AsGa<sub>3</sub>P<sub>2</sub> (100) (I-4m2), t<sub>film</sub> = 5.8 Å by SevenNet-l3i5 (machine-learned potential) -> E<sub>surf</sub> 0.69 J m-2
ordered Hf<sub>0.5</sub>Ti<sub>0.5</sub>O<sub>2</sub> (010) (Pc), t<sub>film</sub> = 10.0 Å by vdW-DF-cx (remark: doubtful: it includes the strain energy of another functional's geometry) -> E<sub>surf</sub> 1.74 J m-2
tetragonal tungsten disilicide (110), t<sub>film</sub> = 11.4 Å by PBEsol (remark: doubtful: it includes the strain energy of another functional's geometry) -> E<sub>surf</sub> 2.55 J m-2
CdO (Fm-3m), (110) surface, 5.1 Å film by PBEsol (remark: doubtful: it includes the strain energy of another functional's geometry) -> E<sub>surf</sub> 1.42 J m-2 [observed: CdO (Fm-3m): mean surface energy 0.5 J/m² (rough surface enthalpy from heat of dissolution of powder, heat of solution calorimetry)]